Calculated properties

Q: What does r2SCAN+rVV10 give for the NaNbTe2 (01-12) surface (R3m, No. 160) (remark: may be polar)?
A: The surface energy per unit area is 0.55 J m-2.

Q: What does r2SCAN+U give for the Ba4Mn3Hf(PO4)8 (401) surface (C2/m, No. 12) (remark: may be polar)?
A: The surface energy per unit area is 0.89 J m-2.

Q: What does r²SCAN give for the MgBeSn2P4 (101) surface (I-4, No. 82)?
A: The surface energy per unit area is 0.79 J m-2.

Task: estimate the r²SCAN result for the (010) surface of LiSbO3 (Pnna).
Answer: surface energy per unit area 1.32 J m-2

Q: What does r2SCAN+rVV10 give for the (11-1) surface of ZrNb2Cl6 (P-1)?
A: The surface energy per unit area is 0.32 J m-2.

Q: What does r²SCAN give for the Na2Ag2GaAl3O8 (101) surface (P1, No. 1)?
A: The surface energy per unit area is 1.23 J m-2.

Task: estimate the r²SCAN result for the (103) surface of Bi2Sn2O7 (P41212).
Answer: surface energy per unit area 1.09 J m-2

Q: What does r²SCAN give for the Y7CdGa16 (101) surface (Amm2, No. 38)?
A: The surface energy per unit area is 1.14 J m-2.

Q: What does r²SCAN give for the AgCdVO4 (101) surface (Pnma, No. 62)?
A: The surface energy per unit area is 0.69 J m-2.

Q: What does r²SCAN give for the ScAu2 (112) surface (I4/mmm, No. 139)?
A: The surface energy per unit area is 1.38 J m-2.

Task: estimate the r²SCAN result for the WB3 (10-12) surface (P63/mmc, No. 194).
Answer: surface energy per unit area 2.99 J m-2

Q: What does r²SCAN give for the (40-1) surface of Ta5C3N (Cm)?
A: The surface energy per unit area is 2.00 J m-2.

Q: What does r²SCAN give for the Si2O(BO3)2 (10-11) surface (P321, No. 150) (remark: perhaps lowered by a distortion)?
A: The surface energy per unit area is 1.23 J m-2.

Task: estimate the r²SCAN result for the (101) surface of GdAlO3 (Pnma).
Answer: surface energy per unit area 0.90 J m-2

Q: What does r²SCAN give for the Pt7Ge (301) surface (I-42m, No. 121)?
A: The surface energy per unit area is 1.57 J m-2.

Task: estimate the r²SCAN result for the Mg2Ir5BeB2 (310) surface (P4/mbm, No. 127).
Answer: surface energy per unit area 2.33 J m-2

Task: estimate the r2SCAN+rVV10 result for the Cs2Cu3Au3S4 (001) surface (P-1, No. 2).
Answer: surface energy per unit area 0.29 J m-2

Task: estimate the r²SCAN result for the Zr3GeO8 (105) surface (I-42m, No. 121).
Answer: surface energy per unit area 1.57 J m-2

Q: What does r²SCAN give for the BaPtSb (11-24) surface (P63/mmc, No. 194)?
A: The surface energy per unit area is 0.68 J m-2.

Q: What does r²SCAN give for the CsLuO2 (0001) surface (P63/mmc, No. 194) (remark: may be polar)?
A: The surface energy per unit area is 1.82 J m-2.

Q: What does r2SCAN+rVV10 give for the Li3SiSe4 (1-32) surface (P-1, No. 2) (remark: perhaps lowered by a distortion)?
A: The surface energy per unit area is 0.28 J m-2.

Q: What does r²SCAN give for the Cs2BaCaH6 (100) surface (Fm-3m, No. 225)?
A: The surface energy per unit area is 0.28 J m-2.

Q: What does r²SCAN give for the SrCeGd11Cu3O24 (101) surface (P1, No. 1) (remark: may be polar)?
A: The surface energy per unit area is 1.07 J m-2.

Task: estimate the r²SCAN result for the B2 TiRu (221) surface (Pm-3m, No. 221).
Answer: surface energy per unit area 3.07 J m-2